Calculated properties

DFT-r2SCAN predicts that In migration by the vacancy mechanism in Ta2C (P-3m1) (on Ta's site, paired with a vacancy of Ta) has a local magnetic moment on In in the transition state of 0 μ_B, a relaxation volume at the saddle point of 0.8 Å³, a nearest indium-carbon distance at the transition state of 2.39 Å and a nearest indium-tantalum distance at the transition state of 2.85 Å.